Relaxed structures from a DFT study of Al on Si's site near the interface of Si3N4 on the polar faces of Al0.25Ga0.75N

They can include metastable forms and reference structures, such as a clean host or a free molecule. Learned potentials proposed many of the starting structures, and made any amorphous part.

A periodic cell (Al21Ga55H21N146Si49, net moment 1 μB), relaxed in r2SCAN:
292
Lattice="11.4786 0 0 -0.4415 11.4701 0 -0.3003 -0.2072 23.7841" pbc="T T T"
H 7.282 10.328 0.015
N 10.189 1.21 0.503
N 0.039 6.641 0.542
N 9.168 4.424 0.673
N 6.992 1.988 0.779
N 3.842 2.724 0.835
N 6.092 5.033 0.756
N 2.126 8.902 0.832
N 10.561 9.69 0.817
N 4.308 11.084 0.775
N 1.635 0.424 0.944
N 0.747 3.529 0.855
N 3.102 5.808 0.936
N 8.304 7.38 0.91
N 5.244 8.045 0.9
N 7.47 10.429 1.002
Ga 8.734 2.516 1.255
Ga 10.139 7.864 1.329
Al 9.248 10.969 1.323
Ga 6.54 0.285 1.421
Ga 3.363 0.9 1.431
Al 0.409 1.686 1.367
Ga 5.693 3.197 1.397
Ga 10.945 4.882 1.401
Ga 7.832 5.583 1.442
Al 4.764 6.272 1.441
Ga 1.792 7.052 1.369
Al 0.841 10.192 1.405
Ga 2.583 4.102 1.456
Ga 6.986 8.637 1.534
Ga 3.903 9.332 1.487
N 9.229 10.937 3.234
N 0.359 1.755 3.275
N 8.791 2.52 3.255
N 10.963 4.847 3.311
N 10.104 7.842 3.287
N 0.864 10.074 3.315
N 6.532 0.208 3.366
N 3.495 0.955 3.377
N 5.667 3.323 3.353
N 2.579 4.056 3.4
N 7.825 5.549 3.364
N 4.827 6.326 3.363
N 1.738 7.109 3.364
N 6.95 8.613 3.442
N 3.901 9.318 3.411
Ga 1.688 0.443 3.912
Ga 10.097 1.243 3.941
Ga 6.999 2.014 3.933
Al 3.046 5.827 3.921
Ga 10.55 9.647 3.925
Ga 3.907 2.756 3.982
Ga 0.807 3.521 3.963
Ga 9.202 4.29 3.954
Al 6.09 5.057 3.974
Ga -0.031 6.608 3.988
Ga 8.333 7.343 3.974
Al 5.22 8.074 4.006
Al 2.141 8.852 3.986
Ga 7.456 10.432 3.967
Ga 4.349 11.141 4.024
N 3.004 5.835 5.844
N 1.7 0.454 5.88
N 10.097 1.223 5.89
N 6.992 1.953 5.901
N 3.902 2.75 5.922
N 0.778 3.54 5.916
N 9.255 4.296 5.902
N 6.111 5.038 5.859
N -0.027 6.55 5.936
N 8.339 7.353 5.909
N 5.198 8.119 5.884
N 2.171 8.841 5.885
N 10.538 9.643 5.873
N 7.426 10.448 5.917
N 4.378 11.121 5.972
Al 6.555 0.207 6.527
Ga 3.465 0.959 6.541
Ga 0.388 1.732 6.544
Ga 8.764 2.495 6.515
Ga 5.675 3.254 6.535
Ga 2.573 4.045 6.522
Al 10.986 4.795 6.525
Ga 7.877 5.552 6.502
Ga 4.776 6.313 6.52
Al 1.726 7.084 6.486
Ga 10.118 7.863 6.527
Ga 6.979 8.635 6.503
Al 3.901 9.355 6.511
Ga 0.838 10.133 6.53
Ga 9.215 10.91 6.538
N 6.549 0.206 8.431
N 10.997 4.776 8.422
N 7.832 5.543 8.438
N 1.732 7.075 8.372
N 6.948 8.613 8.446
N 3.935 9.315 8.396
N 3.444 0.993 8.495
N 0.422 1.684 8.509
N 8.76 2.495 8.457
N 5.64 3.274 8.495
N 2.613 3.991 8.484
N 4.827 6.302 8.479
N 10.114 7.892 8.466
N 0.857 10.172 8.492
N 9.217 10.906 8.488
Ga 9.206 4.302 9.04
Ga -0.029 6.588 9.033
Ga 8.322 7.352 9.016
Al 5.224 8.077 9.034
Ga 4.32 11.117 9.041
Al 1.739 0.437 9.114
Ga 10.094 1.23 9.102
Ga 6.987 1.985 9.103
Al 3.905 2.745 9.092
Ga 0.843 3.493 9.133
Al 6.111 5.024 9.056
Ga 3.019 5.798 9.102
Ga 2.166 8.838 9.094
Ga 7.435 10.393 9.081
Ga 10.572 9.676 9.166
N 6.13 4.993 10.947
N 8.35 7.375 10.922
N 5.209 8.07 10.922
N 1.747 0.428 11.006
N 3.906 2.745 10.998
N 9.202 4.3 10.968
N -0.005 6.619 10.958
N 2.198 8.777 11.039
N 7.442 10.392 11.047
N 4.28 11.028 10.981
N 10.079 1.294 11.052
N 7.046 1.962 11.081
N 0.807 3.442 11.134
N 2.954 5.806 11.054
N 10.572 9.733 11.167
Ga 10.985 4.841 11.534
Ga 6.474 0.14 11.596
Ga 3.504 0.94 11.625
Al 0.401 1.619 11.633
Al 8.792 2.568 11.596
Ga 5.673 3.222 11.642
Ga 7.863 5.616 11.578
Ga 4.773 6.253 11.565
Ga 10.111 7.889 11.597
Ga 6.98 8.577 11.573
Al 3.923 9.253 11.621
Al 1.682 7.074 11.694
Ga 9.162 11.009 11.7
Ga 2.574 4.015 11.787
Ga 0.967 10.103 11.83
H 3.872 1.134 13.324
N 5.998 -0.114 13.401
N 0.358 1.043 13.356
N 8.919 2.958 13.422
N 10.838 5.186 13.474
N 8.089 5.785 13.482
N 4.934 6.074 13.472
N 9.998 7.818 13.493
N 6.952 8.25 13.458
N 1.396 7.249 13.56
N 4.047 8.7 13.569
H 10.878 1.127 13.671
N 5.475 3.127 13.67
N 2.842 4.172 13.68
N 1.593 9.975 13.707
N 8.91 0.051 13.845
H 0.004 4.503 13.889
Si 9.16 4.594 13.937
H 4.317 9.639 13.913
H 6.424 3.35 13.982
Si 8.397 7.424 14.007
Si 5.447 7.588 14.047
Si -0.186 6.864 14.121
Si 4.456 4.594 14.176
Si 2.325 8.524 14.315
Si 5.342 1.23 14.372
H 0.367 2.425 14.403
H 9.206 11.015 14.352
Si 6.847 11.172 14.485
Al 0.715 11.322 14.477
Si 8.601 1.772 14.588
N 7.036 1.38 15.085
N 0.453 3.17 15.128
Si 2.09 3.715 15.154
N 9.196 4.428 15.606
N 3.231 2.454 15.691
N 8.496 7.898 15.713
N 10.801 10.966 15.674
N 4.623 0.296 15.824
N 5.665 7.626 15.764
N 6.602 10.157 15.806
N 4.595 4.66 15.901
N -0.357 6.807 15.868
N 9.682 1.922 15.967
N 2.739 8.204 16.038
Si 10.512 3.461 16.085
N 1.897 5.162 16.217
H 9.093 5.257 16.174
Si 2.946 0.801 16.29
Si 7.032 8.563 16.298
Si 10.658 0.763 16.557
Si 9.885 7.683 16.735
Si 4.323 7.906 16.742
Si 4.387 3.168 16.794
Si 5.298 10.807 16.812
H 6.309 1.984 16.871
Si 3.405 5.311 17.015
Si 0.486 5.733 17.003
N 1.643 10.544 16.989
Si -0.02 10.383 17.17
N 11.014 4.201 17.511
Si 2.599 9.295 17.506
N 4.349 9.503 17.489
N 5.6 2.271 17.554
H 6.833 6.082 17.672
N 10.551 9.042 17.716
N 2.419 1.395 17.824
N 9.426 6.533 17.926
N 4.008 6.638 17.9
N 6.888 0.105 18.048
N 3.432 3.947 18.025
N 7.127 8.75 18.016
N -0.221 0.388 18.065
H 2.06 0.655 18.402
N 0.628 6.724 18.439
Si 7.96 6.041 18.617
Si 2.588 2.751 18.823
Si 7.381 10.333 18.756
Si 5.915 1.26 18.986
H 8.593 2.188 18.968
Si 10.04 3.89 18.96
N 9.592 2.213 19.139
N 8.348 4.464 19.169
Si 10.586 6.532 19.217
N 2.119 8.847 19.202
Si 10.187 9.325 19.432
N 8.972 10.634 19.415
Si 10.283 0.684 19.495
Si 4.255 6.262 19.637
Si 6.495 8.11 19.567
N 4.963 -0.053 19.802
Si 1.62 7.26 19.786
N 1.233 3.026 19.876
N 3.756 2.32 19.994
N 5.41 4.905 19.985
N 10.91 5.006 19.956
N 2.562 5.842 20.136
N 7.515 6.867 20.097
N 9.916 7.814 20.128
N 4.883 7.897 20.098
N 6.391 2.497 20.181
N 6.617 9.738 20.179
Si 7.084 4.092 20.262
N 2.139 0.32 20.409
Si 1.101 4.665 20.495
N 0.001 9.891 20.458
Si 1.735 10.061 20.45
Si 4.88 3.372 20.584
Si 3.773 0.76 20.659
Si 4.78 9.732 20.655
Si 1.123 1.589 20.968
H -0.379 10.642 21.043
N 10.99 0.897 21.127
Si 8.718 7.407 21.298
N 0.707 7.368 21.409
H 0.169 8.234 21.355
N 3.149 9.872 21.54
Si 7.263 10.097 21.771
N 8.361 0.301 22.018
N 7.347 4.335 22.01
N 0.768 4.841 22.206
N 9.549 6.057 22.209
N 8.222 8.762 22.174
H 7.543 0.846 22.318
N 4.087 0.949 22.335
N 4.52 3.649 22.252
N 5.535 10.149 22.262
N 1.677 2.309 22.43
N 10.108 3.048 22.398
H 5.467 6.143 22.378
Si 9.793 1.268 22.451
Si -0.165 6.258 22.506
Si 8.954 4.426 22.678
Si 5.768 4.756 22.785
Si 4.059 10.832 22.812
Si 3.436 2.424 22.9
Si 0.37 3.363 22.918
H 1.903 8.672 23.594
H 10.197 9.457 23.577
H 7.951 7.326 23.682
H 4.974 7.895 23.663

A periodic cell (Al21Ga55H21N146Si49, net moment 1 μB), relaxed in r2SCAN:
292
Lattice="11.4786 0 0 -0.4415 11.4701 0 -0.3003 -0.2072 23.7841" pbc="T T T"
H 7.27 10.311 0.017
N 10.197 1.202 0.473
N 0.042 6.631 0.542
N 9.174 4.409 0.681
N 6.991 1.98 0.777
N 3.833 2.717 0.836
N 0.751 3.522 0.839
N 6.093 5.028 0.773
N 2.126 8.897 0.835
N 10.562 9.68 0.814
N 4.304 11.081 0.777
N 1.636 0.416 0.937
N 3.103 5.804 0.94
N 8.303 7.369 0.918
N 5.244 8.041 0.906
N 7.467 10.421 1
Ga 8.741 2.498 1.243
Ga 10.139 7.857 1.33
Al 9.249 10.967 1.308
Ga 6.538 0.278 1.422
Ga 3.358 0.894 1.435
Al 0.405 1.678 1.353
Ga 5.69 3.187 1.399
Ga 10.951 4.871 1.402
Al 4.763 6.269 1.45
Ga 1.793 7.048 1.373
Al 0.84 10.187 1.406
Ga 2.58 4.098 1.458
Ga 7.837 5.572 1.45
Ga 6.987 8.631 1.54
Ga 3.902 9.33 1.491
N 8.789 2.51 3.249
N 9.227 10.933 3.225
N 0.358 1.75 3.267
N 10.964 4.84 3.311
N 10.102 7.837 3.288
N 0.861 10.071 3.316
N 6.528 0.202 3.366
N 3.49 0.95 3.38
N 5.662 3.316 3.355
N 2.576 4.051 3.403
N 7.825 5.542 3.37
N 4.824 6.323 3.37
N 1.736 7.106 3.368
N 6.948 8.608 3.447
N 3.897 9.315 3.415
Ga 1.683 0.44 3.917
Ga 10.097 1.236 3.938
Ga 6.997 2.008 3.933
Al 3.042 5.823 3.923
Ga 10.546 9.645 3.925
Ga 3.903 2.748 3.987
Ga 0.804 3.512 3.965
Ga 9.201 4.28 3.953
Al 6.087 5.05 3.974
Ga -0.034 6.604 3.989
Ga 8.332 7.338 3.977
Al 5.217 8.072 4.011
Al 2.136 8.85 3.991
Ga 7.455 10.429 3.966
Ga 4.345 11.139 4.029
N 2.999 5.831 5.847
N 1.692 0.451 5.887
N 10.095 1.218 5.888
N 6.987 1.948 5.902
N 3.895 2.741 5.928
N 0.774 3.535 5.918
N 9.251 4.289 5.901
N 6.106 5.032 5.859
N -0.033 6.548 5.938
N 8.335 7.351 5.911
N 5.193 8.118 5.889
N 2.163 8.841 5.892
N 10.533 9.643 5.873
N 7.421 10.447 5.916
N 4.37 11.12 5.978
Al 6.547 0.202 6.532
Ga 8.761 2.487 6.516
Ga 5.669 3.248 6.536
Ga 2.569 4.039 6.522
Al 10.98 4.792 6.521
Ga 7.873 5.548 6.498
Ga 4.774 6.309 6.516
Al 1.72 7.081 6.484
Ga 10.112 7.866 6.531
Ga 6.977 8.636 6.505
Al 3.895 9.356 6.516
Ga 0.827 10.134 6.544
Ga 9.209 10.907 6.542
Ga 3.453 0.952 6.559
Ga 0.381 1.727 6.556
N 6.536 0.202 8.434
N 10.988 4.777 8.416
N 7.825 5.541 8.433
N 1.726 7.069 8.371
N 6.947 8.615 8.447
N 3.927 9.315 8.401
N 3.422 0.986 8.519
N 0.412 1.687 8.523
N 8.756 2.486 8.457
N 5.63 3.269 8.496
N 2.61 3.988 8.486
N 4.826 6.3 8.477
N 10.106 7.9 8.47
N 0.843 10.173 8.51
N 9.209 10.904 8.488
Ga 9.196 4.295 9.03
Ga -0.043 6.591 9.022
Ga 8.316 7.349 9.013
Al 5.224 8.078 9.024
Ga 10.084 1.216 9.127
Ga 6.982 1.98 9.097
Al 3.898 2.736 9.1
Ga 0.835 3.5 9.126
Al 6.107 5.018 9.051
Ga 3.021 5.796 9.085
Ga 2.156 8.836 9.086
Ga 7.432 10.4 9.099
Ga 4.31 11.118 9.065
Al 1.713 0.436 9.156
Ga 10.551 9.688 9.199
N 6.128 4.985 10.95
N -0.022 6.626 10.945
N 8.344 7.369 10.923
N 5.213 8.066 10.911
N 3.902 2.74 11.007
N 9.188 4.298 10.951
N 2.971 5.81 11.048
N 2.189 8.76 11.033
N 4.257 11.029 11.003
N 1.676 0.43 11.065
N 10.069 1.283 11.062
N 7.035 1.965 11.07
N 0.817 3.482 11.133
N 7.43 10.402 11.051
N 10.547 9.747 11.203
Ga 10.956 4.853 11.524
Ga 6.461 0.149 11.608
Al 0.351 1.682 11.647
Al 8.787 2.559 11.594
Ga 5.671 3.209 11.621
Ga 7.865 5.611 11.58
Ga 4.791 6.26 11.55
Ga 10.099 7.902 11.595
Ga 6.985 8.592 11.554
Al 3.919 9.246 11.594
Ga 3.453 0.927 11.713
Ga 2.606 4.022 11.744
Al 1.667 7.048 11.656
Ga 0.948 10.077 11.826
Ga 9.115 11.031 11.867
H 0.271 1.532 13.232
H 3.594 1.107 13.279
N 6.041 -0.004 13.434
N 8.934 2.953 13.394
N 10.767 5.208 13.446
N 6.982 8.278 13.445
N 8.06 5.78 13.501
N 5.002 6.096 13.462
N 10.002 7.824 13.497
N 4.085 8.661 13.539
N 1.416 7.085 13.55
N 8.964 0.042 13.724
N 2.98 4.258 13.697
N 1.627 9.761 13.664
N 5.574 3.13 13.752
H 6.561 3.362 13.936
H -0.048 4.537 13.868
Si 9.125 4.566 13.941
H 4.277 9.608 13.913
Si 8.4 7.424 14.004
Si 5.5 7.618 14.044
Si -0.218 6.83 14.114
Si 4.619 4.647 14.247
H 0.443 2.69 14.302
Si 2.399 8.337 14.274
Si 6.984 11.18 14.432
Si 5.651 1.327 14.473
Si 8.857 1.651 14.507
N 0.52 3.451 14.993
Al 0.936 10.611 15.017
H 9.739 10.461 15.122
N 7.269 1.377 15.159
Si 2.122 3.949 15.174
N 1.471 0.893 15.427
N 9.178 4.353 15.614
N 10.617 10.658 15.594
N 3.322 2.797 15.732
N 8.474 7.892 15.711
N 4.638 0.512 15.774
N 10.085 1.851 15.763
N 5.693 7.654 15.757
N 6.578 10.188 15.767
N -0.384 6.805 15.871
Si 10.579 3.475 16.027
N 4.735 4.847 15.968
N 2.809 8.067 15.987
Si 2.984 1.196 16.138
Si -0.1 0.853 16.158
H 9.045 5.162 16.204
N 1.952 5.292 16.271
Si 7.031 8.61 16.29
Si 4.367 7.953 16.737
Si 9.807 7.604 16.757
N 1.298 10.073 16.806
Si 5.268 10.884 16.759
H 6.435 2.079 16.924
Si 4.559 3.365 16.862
Si 0.484 5.773 17.02
Si 3.454 5.42 17.069
Si -0.317 10.215 17.212
N 4.246 9.595 17.379
N 11.066 4.221 17.468
Si 2.504 9.19 17.462
N 5.708 2.379 17.585
H 6.812 6.059 17.69
N 2.621 1.38 17.804
N 10.303 8.934 17.805
N -0.134 0.344 17.884
N 9.399 6.453 17.948
N 6.854 0.132 18.028
N 4.059 6.727 17.956
N 7.084 8.78 18.006
H 1.984 0.671 18.146
N 3.496 4.017 18.055
H 8.756 2.147 18.483
N 0.602 6.761 18.454
Si 7.927 6.006 18.649
Si 7.371 10.372 18.734
Si 2.67 2.75 18.812
Si 10.059 3.897 18.911
Si 5.927 1.282 19.014
N 9.636 2.217 18.989
N 8.353 4.442 19.196
Si 10.564 6.525 19.237
N 2.127 8.847 19.21
Si 10.359 0.698 19.287
N 8.975 10.684 19.367
Si 10.104 9.307 19.508
Si 6.502 8.139 19.572
Si 4.276 6.298 19.683
N 4.982 -0.044 19.814
N 1.287 3.039 19.824
Si 1.608 7.278 19.806
N 10.925 4.988 19.937
N 3.801 2.327 20.002
N 5.422 4.916 20.018
N 2.565 5.865 20.129
N 7.497 6.874 20.102
N 4.896 7.938 20.133
N 6.398 2.491 20.231
N 9.898 7.782 20.184
N 6.639 9.768 20.174
Si 7.112 4.057 20.296
N 2.144 0.329 20.364
Si 1.723 10.072 20.436
Si 1.119 4.663 20.476
N -0.025 9.899 20.45
Si 4.897 3.385 20.623
Si 3.775 0.757 20.655
Si 4.783 9.751 20.662
Si 1.126 1.603 20.912
N 10.987 0.944 21.003
H -0.382 10.715 20.965
Si 8.69 7.382 21.33
N 0.706 7.375 21.425
H 0.167 8.241 21.383
N 3.141 9.891 21.535
Si 7.26 10.106 21.774
N 8.366 0.294 22.016
N 7.349 4.33 22.036
N 0.772 4.836 22.188
N 9.544 6.037 22.221
N 8.203 8.757 22.179
N 4.074 0.953 22.334
N 4.512 3.659 22.278
N 5.532 10.161 22.263
H 7.564 0.835 22.364
Si 9.806 1.264 22.379
N 1.669 2.306 22.395
N 10.108 3.043 22.38
H 5.479 6.149 22.401
Si -0.164 6.249 22.509
Si 8.958 4.411 22.692
Si 5.769 4.759 22.806
Si 4.051 10.838 22.813
Si 3.424 2.422 22.901
Si 0.37 3.356 22.901
H 1.902 8.668 23.597
H 10.207 9.448 23.574
H 7.944 7.316 23.691
H 4.973 7.89 23.669

A periodic cell (Al21Ga55H21N146Si49, charge -1), relaxed in r2SCAN:
292
Lattice="11.4786 0 0 -0.4415 11.4701 0 -0.3003 -0.2072 23.7841" pbc="T T T"
H 7.263 10.336 0.02
N 10.187 1.22 0.507
N 0.036 6.638 0.539
N 9.167 4.427 0.679
N 6.99 1.99 0.797
N 3.833 2.726 0.834
N 0.746 3.53 0.844
N 6.08 5.034 0.759
N 2.118 8.905 0.836
N 10.555 9.692 0.818
N 4.301 11.092 0.779
N 8.296 7.38 0.906
N 5.235 8.049 0.904
N 1.629 0.426 0.963
N 3.093 5.809 0.958
N 7.462 10.432 1.006
Ga 8.742 2.511 1.241
Ga 10.134 7.862 1.314
Al 9.242 10.979 1.312
Ga 6.53 0.285 1.42
Ga 3.358 0.904 1.428
Al 0.398 1.69 1.36
Ga 5.683 3.198 1.39
Ga 10.946 4.881 1.392
Ga 7.825 5.581 1.434
Al 4.759 6.273 1.44
Ga 1.78 7.054 1.365
Al 0.832 10.193 1.407
Ga 2.571 4.097 1.452
Ga 6.981 8.64 1.527
Ga 3.895 9.341 1.484
N 9.221 10.935 3.236
N 0.35 1.754 3.28
N 8.784 2.514 3.259
N 10.958 4.841 3.312
N 10.095 7.839 3.283
N 0.853 10.072 3.323
N 6.521 0.204 3.373
N 3.485 0.953 3.383
N 5.654 3.318 3.357
N 2.568 4.05 3.405
N 7.818 5.544 3.363
N 4.82 6.325 3.366
N 1.728 7.108 3.371
N 6.941 8.61 3.441
N 3.89 9.317 3.414
Ga 1.678 0.442 3.913
Ga 10.09 1.239 3.944
Ga 6.991 2.011 3.927
Ga 9.195 4.284 3.948
Al 3.036 5.822 3.912
Ga 10.54 9.643 3.925
Ga 3.896 2.749 3.987
Ga 0.798 3.515 3.966
Al 6.081 5.052 3.968
Ga -0.042 6.604 3.984
Ga 8.325 7.339 3.965
Al 5.21 8.073 4.002
Al 2.13 8.85 3.99
Ga 7.448 10.429 3.963
Ga 4.336 11.14 4.027
N 2.993 5.824 5.843
N 1.685 0.447 5.895
N 10.091 1.213 5.902
N 6.98 1.944 5.904
N 3.886 2.735 5.934
N 0.768 3.526 5.927
N 9.246 4.285 5.904
N 6.1 5.028 5.854
N -0.04 6.539 5.938
N 8.329 7.346 5.904
N 5.186 8.114 5.883
N 2.156 8.837 5.894
N 10.529 9.636 5.881
N 7.415 10.441 5.918
N 4.36 11.116 5.981
Al 6.538 0.197 6.529
Ga 8.753 2.484 6.516
Ga 5.661 3.245 6.533
Ga 2.561 4.034 6.527
Al 10.976 4.783 6.525
Ga 7.866 5.543 6.492
Ga 4.768 6.304 6.511
Al 1.714 7.074 6.48
Ga 10.106 7.856 6.528
Ga 6.97 8.627 6.498
Al 3.889 9.35 6.514
Ga 9.202 10.899 6.542
Ga 3.445 0.946 6.568
Ga 0.379 1.72 6.567
Ga 0.825 10.13 6.55
N 6.525 0.189 8.432
N 10.988 4.756 8.425
N 7.82 5.529 8.426
N 1.72 7.056 8.364
N 6.94 8.599 8.441
N 3.922 9.303 8.398
N 3.411 0.973 8.535
N 8.748 2.476 8.462
N 5.62 3.261 8.491
N 2.597 3.974 8.495
N 4.822 6.288 8.468
N 10.102 7.883 8.469
N 0.842 10.167 8.525
N 9.202 10.889 8.496
N 0.408 1.67 8.555
Ga 9.189 4.291 9.033
Ga -0.043 6.574 9.023
Ga 8.309 7.333 9.016
Al 5.216 8.063 9.026
Ga 10.07 1.204 9.117
Ga 6.965 1.97 9.094
Al 3.891 2.727 9.113
Al 6.103 5.008 9.054
Ga 3.019 5.786 9.09
Ga 2.155 8.817 9.091
Ga 7.415 10.38 9.085
Ga 4.3 11.101 9.072
Al 1.714 0.42 9.19
Ga 0.832 3.486 9.152
Ga 10.552 9.665 9.194
N 9.185 4.287 10.949
N 6.131 4.97 10.944
N -0.023 6.596 10.94
N 8.339 7.348 10.921
N 5.207 8.053 10.905
N 3.896 2.727 11.008
N 2.967 5.792 11.032
N 2.185 8.735 11.024
N 7.411 10.378 11.04
N 4.244 11.009 11.009
N 1.67 0.422 11.144
N 10.049 1.257 11.082
N 7.023 1.946 11.057
N 0.8 3.432 11.203
N 10.55 9.723 11.198
Ga 10.946 4.839 11.549
Ga 6.447 0.132 11.602
Al 0.322 1.64 11.612
Al 8.756 2.56 11.577
Ga 5.663 3.203 11.645
Ga 7.855 5.597 11.609
Ga 4.785 6.244 11.566
Ga 10.095 7.868 11.598
Ga 6.973 8.56 11.567
Al 3.91 9.22 11.621
Ga 3.482 0.931 11.743
Al 1.669 7.02 11.664
Ga 2.617 4.023 11.807
Ga 9.102 10.968 11.784
Ga 0.961 10.026 11.88
H 3.798 1.143 13.303
N 6.067 -0.009 13.426
H -0.067 1.206 13.397
N 8.89 2.945 13.369
N 6.998 8.263 13.447
N 10.773 5.186 13.462
N 8.084 5.766 13.523
N 5.044 6.075 13.452
N 1.412 7.053 13.533
N 10.009 7.806 13.484
N 4.111 8.615 13.536
N 1.711 9.717 13.636
N 5.586 3.129 13.716
N 2.978 4.258 13.662
N 8.977 -0.041 13.782
H 6.564 3.36 13.927
H -0.013 4.566 13.899
H 4.27 9.555 13.937
Si 9.138 4.547 13.965
Si 8.417 7.42 14.024
Si -0.201 6.828 14.117
Si 5.521 7.584 14.056
H 0.45 2.877 14.153
Si 4.584 4.634 14.224
Si 2.414 8.275 14.261
H 9.256 10.925 14.371
Si 5.554 1.324 14.455
Si 6.924 11.171 14.491
Si 8.788 1.724 14.556
N 1.711 0.869 15.045
N 0.582 3.422 14.999
Si 0.027 0.877 15.07
N 7.232 1.375 15.142
Si 2.222 3.895 15.141
Al 1.089 10.506 15.064
N 10.716 10.73 15.42
N 10.162 1.803 15.607
N 9.216 4.27 15.629
N 3.431 2.745 15.712
N 8.484 7.896 15.711
N 4.649 0.456 15.789
N 5.687 7.657 15.767
N 6.572 10.174 15.796
N -0.367 6.803 15.857
Si 10.636 3.392 16.046
N 4.733 4.847 15.952
N 2.79 8.093 15.984
Si 2.991 1.18 16.121
H 9.084 5.077 16.23
N 1.969 5.254 16.249
Si 7.039 8.594 16.308
Si 9.864 7.694 16.743
Si 4.345 7.956 16.743
N 1.351 10.22 16.843
Si 5.259 10.866 16.797
H 6.445 2.072 16.938
Si 4.56 3.356 16.859
Si 0.507 5.757 16.996
Si 3.46 5.403 17.061
Si -0.341 10.513 17.122
N 4.247 9.577 17.412
N -0.386 4.186 17.468
Si 2.486 9.244 17.484
N 5.715 2.374 17.588
N 2.455 1.414 17.733
H 6.845 6.075 17.68
N 10.365 9.075 17.697
N 9.436 6.498 17.91
N 4.05 6.721 17.948
N 6.84 0.119 18.042
H 1.62 0.853 18.011
N 7.089 8.777 18.017
N 3.512 4.023 18.069
N 0 0.301 18.204
N 0.631 6.77 18.42
Si 7.972 6.041 18.626
Si 2.65 2.737 18.769
Si 7.375 10.371 18.752
Si 10.077 3.89 18.911
Si 5.911 1.29 19.014
N 9.64 2.228 19.062
H 8.639 2.218 19.217
N 8.375 4.477 19.198
Si 10.591 6.553 19.205
N 2.115 8.863 19.223
Si 10.364 0.684 19.352
Si 10.185 9.384 19.425
N 8.943 10.683 19.422
Si 6.501 8.135 19.573
Si 4.268 6.297 19.669
N 4.987 -0.057 19.831
Si 1.615 7.284 19.794
N 3.845 2.295 19.922
N 1.315 3.038 19.856
N 10.948 5.014 19.916
N 5.429 4.927 20.02
N 2.57 5.871 20.135
N 7.521 6.886 20.093
N 9.921 7.836 20.11
N 4.897 7.924 20.137
N 6.428 2.513 20.222
N 6.622 9.759 20.184
Si 7.104 4.112 20.28
N 2.152 0.332 20.404
Si 1.133 4.668 20.47
Si 1.711 10.082 20.461
Si 3.776 0.756 20.648
Si 4.901 3.379 20.588
N -0.011 9.858 20.57
Si 4.787 9.743 20.671
Si 1.119 1.59 20.927
N 10.986 0.924 21.102
H -0.375 10.676 21.071
Si 8.734 7.429 21.283
N 0.705 7.371 21.413
H 0.186 8.259 21.367
N 3.15 9.882 21.555
Si 7.276 10.112 21.766
N 8.362 0.306 22.046
N 7.345 4.361 22.032
N 4.502 3.658 22.25
N 0.776 4.84 22.188
N 9.556 6.062 22.2
N 8.223 8.766 22.182
N 4.09 0.964 22.332
N 5.546 10.16 22.283
H 7.556 0.838 22.392
Si 9.811 1.272 22.402
N 1.672 2.308 22.414
N 10.101 3.062 22.4
H 5.446 6.16 22.399
Si -0.159 6.256 22.482
Si 8.957 4.439 22.678
Si 5.755 4.767 22.78
Si 4.058 10.843 22.805
Si 3.42 2.426 22.891
Si 0.369 3.362 22.896
H 1.892 8.681 23.597
H 10.199 9.463 23.576
H 7.944 7.333 23.676
H 4.964 7.903 23.667
